Computed values

BSE on r2SCAN gives Bi4Te3S3 (R3m) a linear dichroism of the S K edge of 0.06 Mb and a depth of the S K edge's first peak under the conduction band by the Bethe-Salpeter equation of -1.9 eV. BSE on r2SCAN predicts that bcc SF6 has a linear dichroism of the S K edge of 0.00 Mb and a depth of the S K edge's first peak under the conduction band by the Bethe-Salpeter equation of 2.4 eV.